Task: estimate the rev-vdW-DF2 result for an ordered monolayer of the alcohol C4H10O (R-OH → RO* + ½ H2, R = butyl) on pristine Au(111) (packing density 3.92 molecules/nm², 2 per supercell) (remark: this kind of calculation missed its lab check; without the herringbone reconstruction).
Answer: monolayer height, measured from the uncoated surface's highest atom to the molecules' highest atom with H omitted 5.2 Å